- orthorhombic Sc₂IrBiO₈ (Cmmm), neutral Ir antisite on the Sc site (IrSc), 24-atom cell, from the pure elements: r²SCAN (remark: not the ground state) formation energy 7.68 eV
- orthorhombic CuIrGeS₄ (Imma), neutral S-site vacancy (VS) (next to 1 Cu, 1 Ge and 2 Ir), 28-atom cell, from the pure elements: HSE (remark: doubtful: it includes the strain energy of another functional's geometry) formation energy 3.40 eV
- Cd7ZnSe5Te3 (P3m1), neutral Te-on-Cd antisite (site 7 of 7), 48-atom cell, from the pure elements: r²SCAN formation energy 2.76 eV
- monoclinic GeSi₁₃C₂ (Cm), neutral Si-site vacancy (VSi) (site 8 of 10), 32-atom cell, from the pure elements: SCAN (remark: doubtful: it includes the strain energy of another functional's geometry) formation energy 1.86 eV